Calculated properties

At the r2SCAN+rVV10 level, ZrS2 in P-3m1 (1T polytype, in shear on (0001) along [-1100], other stresses relaxed) (remark: the indices depend on the axes' setting, which may be turned 180° about c from the usual one) shows a d(Zr–S) of the most stretched bond at shear strain γ = 14% of 2.567 Å and a d(Zr–S) of the most stretched bond at shear strain γ = 17.5% of 2.567 Å.